Calculated properties

monoclinic Ga2O3, S–vacancy defect pair (S_O–V_O), first O site 3-coordinate by Ga, mean 1.91 Å, second O site 3-coordinate by Ga, mean 1.87 Å, spin-only moments 1 μB (charge +1) and 0 μB (charge 0), charge +1 in a higher-lying local minimum | r²SCAN (remark: one charge is never the lowest (negative U); this method missed its lab check) | (0/+1) defect level above the top of the valence band 1.12 eV | (0/+1) defect level below the bottom of the conduction band 1.90 eV
tellurobismuthite (Bi2Te3), Si interstitial defect (Si_i) | HSE06 + a hydrogenic model with r2SCAN's band mass (remark: a lower state may be missing; spin-orbit coupling matters here, and is left out; this method missed its lab check) | (+1/+2) defect level above the top of the valence band 0.86 eV | (+1/+2) defect level below the bottom of the conduction band 0.00 eV | (0/+1) defect level above the top of the valence band 0.86 eV | (0/+1) defect level below the bottom of the conduction band 0.00 eV
ordered Ga0.875Al0.125As in F-43m, Se substitutional on As (Se_As), ordered alloy, 16e site, first shell of 1 Al and 3 Ga atoms, mean neighbour distance 2.45 Å | r2SCAN with HSE06 band edges + a hydrogenic model with r2SCAN's band mass (remark: spin-orbit coupling matters here, and is left out; this method missed its lab check) | (0/+1) defect level above the top of the valence band 1.48 eV | (0/+1) defect level below the bottom of the conduction band 0.01 eV
α-quartz SiO2 in P3_221, Al–Al defect pair (Al_Si–Al_Si), global-minimum configuration found for each charge state | HSEsol (remark: not checked against measurements) | (0/+1) defect level above the top of the valence band 0.20 eV | pressure coefficient of ε(+1/0) − E_V 39 meV/GPa | d(E_C − E_T)/dp, +1/0 level 65 meV/GPa